Calculated properties

Zn2CrO4 in Imma by r²SCAN+U => logarithmic volume derivative of the magnetic moment 0.20, hydrostatic bulk modulus 184 GPa
Pd7InBi2 in I4/mmm by r²SCAN => bulk modulus B 126 GPa
Ti2TaAg in P4/mmm by r²SCAN => titanium electric field gradient (V_zz) 0.25 ×10²¹ V/m², Ti quadrupolar asymmetry parameter η_Q 0.00, Ti NQCC (absolute value) 1.52 MHz, frequency of the uppermost Ti NQR line 0.326 MHz, tantalum electric field gradient (V_zz) -3.23 ×10²¹ V/m², Ta quadrupolar asymmetry parameter η_Q 0.00
Bi2Te3 in P-3m1 by r²SCAN+rVV10 shifted to the HSE06 gap => calculated energy difference ΔE (absorption onset minus band gap) 0.20 eV, absorption threshold for vertical transitions at α = 10 μm⁻¹ 1.56 eV, α_direct at λ = 589 nm 45 per μm, photovoltaic efficiency limit of a 0.5 μm film from direct optical transitions 26.9 %